DFT results

At the r2SCAN+U level, franklinite (ZnFe2O4) shows an enthalpy of formation of -1.71 eV/atom. Experimentally, it has a formation enthalpy of -1171.9 kJ/mol (franklinite, 298 K).
At the GGA-PBE level, Sc3Ir9B4 (R-3m, #166) shows an enthalpy of formation of -0.53 eV/atom.
At the GGA-PBE level, BiCdO2I (C2/m, #12) shows an enthalpy of formation of -0.96 eV/atom.
According to r2SCANh, LiZnPS4 (I-4, #82) has an enthalpy of formation of -0.82 eV/atom.
At the r2SCAN+U level, α-TeO2 (P41212) shows an enthalpy of formation of -1.16 eV/atom. When it is measured, the formation enthalpy is -322.6 kJ/mol (298 K).
At the GGA-PBE level, Ti3W2Ir3 (P63/mcm, #193) shows an enthalpy of formation of -0.44 eV/atom.
According to r2SCAN+U, LiFe2SbO6 (Pnn2, #34) has an enthalpy of formation of -1.79 eV/atom.
According to r²SCAN, K3NiO2 (P4/mmm, #123) has an enthalpy of formation of -1.06 eV/atom.
According to r²SCAN, U2MnSi3 (Pmm2, #25) has an enthalpy of formation of -0.40 eV/atom.
According to r2SCAN+rVV10, KAs2Te (C2/m, #12) has an enthalpy of formation of -0.48 eV/atom.
According to r²SCAN, Th2SnN2Br (I4/mmm, #139) has an enthalpy of formation of -1.78 eV/atom.
According to r2SCAN+rVV10, RbMn2Zn2As3 (P4mm) has an enthalpy of formation of -0.47 eV/atom.
At the r2SCAN+rVV10 level, LiCuNiF6 (R-3, #148) shows an enthalpy of formation of -2.24 eV/atom.
At the r2SCANh level, half-Heusler LiMgP shows an enthalpy of formation of -0.92 eV/atom.
At the r²SCAN level, NpRu3B2 (P6/mmm, #191) shows an enthalpy of formation of -0.48 eV/atom.
According to r²SCAN, LiMn5Au3 (C2, #5) has an enthalpy of formation of -0.34 eV/atom.